MnPaSbO6 (P-31c, no. 163) by r²SCAN+U → average electron effective mass 26.00 m_0
Rb2ScSi4O10F (I4/m, no. 87) by DFT-r2SCAN → r²SCAN bandgap excluding SOC 5.48 eV
AcIrBeN (P4/nmm) by DFT-r2SCAN → 2p orbital population per N atom (occupied states) 3.9, EF-referenced center of mass of the occupied N 2p partial DOS -2.24 eV
MgPaUO6 (magnesium protactinium uranium oxide) (P-31c, no. 163) by DFT-r2SCAN → DOS effective mass md* of the conduction band 21 m_0, Nc at 300 K 2.3e+21 cm^-3, E(next same-spin CB) − E(lowest CB) 0.00 eV, energy distance to the bottom of the conduction band of opposite spin 0.01 eV, mh* (DOS) 35 m_0, hole effective density of states (Nv) at 300 K 5.2e+21 cm^-3
2H-AuAlO2 by DFT-r2SCAN → mean Bader effective charge QB of Au 0.44 e, mean Bader effective charge QB of Al 2.58 e, mean Bader effective charge QB of O -1.51 e
MnZrSnO6 (P42nm) by r²SCAN+U → bulk elastic modulus 216 GPa
Sc2CoNi intermetallic (P4/mmm, no. 123) by DFT-r2SCAN → ε′(633 nm) 2.0, ε2 at 633 nm 11
Sr2Al3 intermetallic (Fdd2, no. 43) by DFT-r2SCAN → heat of formation -0.2 eV per atom
Ba2InBiAs (barium indium bismuth arsenide) (P21/m, no. 11) by r²SCAN+rVV10 → resistivity–mean free path product along the worst axis 288 ×10⁻¹⁶ Ω m², spin polarisation of the current -15 %
LaMgBi2 intermetallic (P4/nmm, no. 129) by r²SCAN+rVV10 → Drude plasma energy ħΩ_p 3.77 eV, RMS Fermi velocity 6.78 ×10⁵ m/s, ρ·λ 26.1 ×10⁻¹⁶ Ω m², smallest principal plasma frequency 2.27 eV, largest principal plasma frequency 4.33 eV, resistivity–mean free path product along the best axis 21.5 ×10⁻¹⁶ Ω m²
AcUS4 (actinium uranium sulfide) (C2/c, no. 15) by DFT-HSE06 → calculated E_gap 2.4 eV
Hf3SiC2 (P63/mmc) by DFT-r2SCAN → CIE 1976 lightness 78, CIELAB a* 0.00, color parameter b* 2, CIELAB chroma C* 2
beta-MgMoO4 by DFT-r2SCAN → average Bader volume of Mg 4.7 Å^3, average Bader volume of Mo 10.8 Å^3, average Bader volume of O 16.1 Å^3
C13H10AgF3N4O3S (P-1) by r²SCAN+rVV10 shifted to the HSE06 gap → RI (long-wavelength limit) 1.82, ε_inf 3.31, n(589 nm) 1.91, double refraction at long wavelengths 0.569, birefringence (λ = 589 nm) 0.722, direct-transition absorption onset at α = 1 × 10⁴ cm⁻¹ 2.85 eV
Ba2In4Ga3Sn intermetallic (P-4m2, no. 115) by DFT-r2SCAN → 4s orbital population per Ga atom (occupied states) 1.2, EF-referenced center of mass of the occupied Ga 4s partial DOS -6.33 eV, 4p orbital population per Ga atom (occupied states) 2.4, EF-referenced center of mass of the occupied Ga 4p partial DOS -2.93 eV, 5s orbital population per Sn atom (occupied states) 1.4, EF-referenced center of mass of the occupied Sn 5s partial DOS -7.43 eV
YFeO3 (P63/mmc) by r²SCAN+U shifted to the HSE06 gap → direct-transition absorption onset at α = 1 × 10⁴ cm⁻¹ 3.10 eV, calculated offset of the absorption onset above the band gap 0.00 eV, direct-transition absorption onset at α = 10 × 10⁴ cm⁻¹ 3.16 eV, α_direct at λ = 589 nm 0.00 per μm, photovoltaic efficiency limit of a 0.5 μm film from direct optical transitions 3.5 %
SrMgRh (P4/nmm) by DFT-r2SCAN → magnitude of e²qQ/h at the Mg site 0.522 MHz, highest pure quadrupole resonance frequency of magnesium 0.156 MHz, electric field gradient Vzz at Rh -1.74 ×10²¹ V/m², ηQ(Rh) 0.00
Na6Hf2O7 (sodium hafnium oxide) (P-1, no. 2) by DFT-r2SCAN → shear modulus G 54.9 GPa, Young's modulus 136 GPa, transverse contraction ratio 0.23, D_calc 5.21 g/cm^3, bulk modulus −V(∂P/∂V) 84.0 GPa, universal anisotropy 0.44
V3O5F (P2/m) by r²SCAN+U → electron effective mass at 18° from c* 1.9 m_0, electron mass parallel to the b-axis 3.3 m_0, electron effective mass in a direction tilted 18 degrees from the a axis 37 m_0
Y8CuGa2 intermetallic (C2/m, no. 12) by DFT-r2SCAN → elastic constant C44 40.1 GPa, elastic constant C55 15.7 GPa, elastic constant C66 37.5 GPa, elastic constant C15 -1.2 GPa, elastic constant C25 0.4 GPa, elastic constant C35 -4.6 GPa
EuNpO4 (europium neptunium oxide) (R-3m, no. 166) by r²SCAN+U → average Bader volume of Eu 14.6 Å^3, average Bader volume of Np 14.4 Å^3, average Bader volume of O 12.4 Å^3
TiVW intermetallic (Imma, no. 74) by DFT-r2SCAN → bulk elastic modulus 193 GPa
La2CePt3Sn3 (Amm2) by DFT-r2SCAN → heat of formation -1.1 eV per atom
Mn13FeSi2O22 (P-3m1, no. 164) by r²SCAN+U → average Bader volume of Mn 9.6 Å^3, average Bader volume of Fe 8.5 Å^3, average Bader volume of Si 2.8 Å^3, average Bader volume of O 13.1 Å^3
KCo(HCO2)3 (C2/c, no. 15) by r²SCAN+U → elastic constant C44 19.7 GPa, elastic constant C55 22.4 GPa, elastic constant C66 11.0 GPa, elastic constant C15 10.7 GPa, elastic constant C25 9.8 GPa, elastic constant C35 12.9 GPa
C2H12F6N2Si (C2/c, no. 15) by r²SCAN+rVV10 → 2p orbital population per C atom (occupied states) 3.2, normalized first moment of the occupied C 2p projected density of states about the VBM -2.63 eV, 2p orbital population per F atom (occupied states) 5.7, normalized first moment of the occupied F 2p projected density of states about the VBM -1.76 eV
La3Ni7Au2 (R-3m) by DFT-r2SCAN → Ni–Ni nearest-neighbor distance 2.52 angstrom, nearest-neighbour Ni–Au distance 2.65 angstrom, nearest-neighbour La–Ni distance 2.93 angstrom, nearest-neighbour La–Au distance 3.01 angstrom
KPmSe2 (R-3m) by r²SCAN+rVV10 shifted to the HSE06 gap → RI (long-wavelength limit) 2.29, ε_inf 5.24, n(589 nm) 2.45, double refraction at long wavelengths 0.136, birefringence (λ = 589 nm) 0.189, Abbe number (νd) 10
V3Cr7 (C2/m) by DFT-r2SCAN → heat of formation 0.0 eV per atom
Y2Ir2Zn15 (R-3m) by DFT-r2SCAN → width of the hyperbolic region 0.00 eV, absorptive part ε2 of the interband dielectric function averaged from 800 to 2500 nm 68
BaPtGaAl2 intermetallic (I4mm, no. 107) by DFT-r2SCAN → DOS(EF) (with SOC) 0.41 per eV per atom
KNb3O6(SeO3)2 (Pbcm, no. 57) by DFT-r2SCAN → formation energy relative to the convex hull 0.0 meV atom⁻¹, E_coh per atom 5.49 eV per atom, D_calc 4.32 g/cm^3